crystal & symmetry & theory & remark & result & experiment \\
\hline
MgTiSCl$_{3}$ & Pc, No. 7 & r2SCAN+U+rVV10 & - & maximum atomic magnetic moment μ$_{max}$ 0.78 μB; μ$_{0M}$ 0.00 T; lowest energy among non-FM spin configurations, referenced to FM -12 meV per magnetic atom & - \\
LuCo$_{5}$ & P6/mmm, No. 191 & r2SCAN & - & maximum atomic magnetic moment μ$_{max}$ 1.87 μB; μ$_{0M}$ 1.16 T; absolute value of the spin polarization at E$_{F}$ 65 % & - \\
Mn$_{2}$Co$_{2}$Zn & P4/m, No. 83 & r2SCAN & - & maximum atomic magnetic moment μ$_{max}$ 3.34 μB; μ$_{0M}$ 1.81 T; absolute value of the spin polarization at E$_{F}$ 30 %; lowest energy among non-FM spin configurations, referenced to FM 47 meV per magnetic atom & - \\
barium vanadium sulfide (BaVS$_{3}$) & P6$_{3}$/mmc, No. 194 & r2SCAN & - & maximum atomic magnetic moment μ$_{max}$ 1.01 μB; μ$_{0M}$ 0.11 T; absolute value of the spin polarization at E$_{F}$ 97 %; lowest energy among non-FM spin configurations, referenced to FM 5 meV per magnetic atom & - \\
La$_{4}$Ni$_{3}$O$_{9}$ & Immm, No. 71 & r2SCAN & - & maximum atomic magnetic moment μ$_{max}$ 1.42 μB; μ$_{0M}$ 0.00 T; lowest energy among non-FM spin configurations, referenced to FM -51 meV per magnetic atom & - \\
HfCrC & P4/nmm, No. 129 & r2SCAN & - & maximum atomic magnetic moment μ$_{max}$ 2.14 μB; μ$_{0M}$ 0.00 T; absolute value of the spin polarization at E$_{F}$ 0.0 %; lowest energy among non-FM spin configurations, referenced to FM -277.4 meV per magnetic atom & - \\
cesium tetrachloroferrate(III) (CsFeCl$_{4}$) & I4$_{1}$/a, No. 88 & PBE & - & maximum atomic magnetic moment μ$_{max}$ 3.63 μB; μ$_{0M}$ 0.00 T; lowest energy among non-FM spin configurations, referenced to FM -4 meV per magnetic atom & - \\
RbFe$_{2}$O$_{4}$ & P6$_{3}$22, No. 182 & r2SCAN+U & - & maximum atomic magnetic moment μ$_{max}$ 3.40 μB; μ$_{0M}$ 0.00 T; lowest energy among non-FM spin configurations, referenced to FM -173 meV per magnetic atom & - \\
FeOF & Imma & r2SCAN+U & - & maximum atomic magnetic moment μ$_{max}$ 3.63 μB; μ$_{0M}$ 0.00 T; lowest energy among non-FM spin configurations, referenced to FM -363 meV per magnetic atom & FeOF (P42/mnm): ordered moment 4.8 μB (for Fe, 4.2 K) \\
BaV$_{6}$O$_{12}$ & I4/m, No. 87 & r2SCAN+U & the magnetic order is undecided & maximum atomic magnetic moment μ$_{max}$ 1.44 μB; μ$_{0M}$ 0.42 T; lowest energy among non-FM spin configurations, referenced to FM 0.0 meV per magnetic atom & - \\
CuSnF$_{8}$ & C2/m, No. 12 & optB86b-vdW & the magnetic order is undecided & maximum atomic magnetic moment μ$_{max}$ 0.50 μB; μ$_{0M}$ 0.09 T; lowest energy among non-FM spin configurations, referenced to FM 0.0 meV per magnetic atom & - \\
CrWO$_{4}$F$_{2}$ & P1, No. 1 & r2SCAN+U & - & maximum atomic magnetic moment μ$_{max}$ 1.70 μB; μ$_{0M}$ 0.24 T; absolute value of the spin polarization at E$_{F}$ 100 %; lowest energy among non-FM spin configurations, referenced to FM 4.2 meV per magnetic atom & - \\
CaRu$_{2}$O$_{6}$ & Pmn2$_{1}$, No. 31 & r2SCAN & - & maximum atomic magnetic moment μ$_{max}$ 1.24 μB; μ$_{0M}$ 0.00 T; lowest energy among non-FM spin configurations, referenced to FM -151 meV per magnetic atom & - \\
SrLaTiMoO$_{6}$ & P$\bar{1}$, No. 2 & r2SCAN & - & maximum atomic magnetic moment μ$_{max}$ 1.41 μB; μ$_{0M}$ 0.00 T; lowest energy among non-FM spin configurations, referenced to FM -89.1 meV per magnetic atom & - \\
Li$_{2}$CoW$_{2}$O$_{8}$ & P$\bar{1}$, No. 2 & r2SCAN & - & maximum atomic magnetic moment μ$_{max}$ 2.55 μB; μ$_{0M}$ 0.00 T; lowest energy among non-FM spin configurations, referenced to FM -6 meV per magnetic atom & - \\
Ca$_{3}$MnNi$_{8}$ & R3m, No. 160 & r2SCAN & - & maximum atomic magnetic moment μ$_{max}$ 3.66 μB; μ$_{0M}$ 0.44 T; absolute value of the spin polarization at E$_{F}$ 45 %; lowest energy among non-FM spin configurations, referenced to FM 17 meV per magnetic atom & - \\